DFT results

compound  symmetry  system  functional  remark  only stable charge [e]
zinc-blende gallium antimonide  -  complex of Zn at the Ga position and Si at the Sb position  HSE06  shallow levels aren't counted  -2
diamond cubic Si  Fd-3m  Bi on Si's site next to interstitial O  HSE06  shallow levels aren't counted  1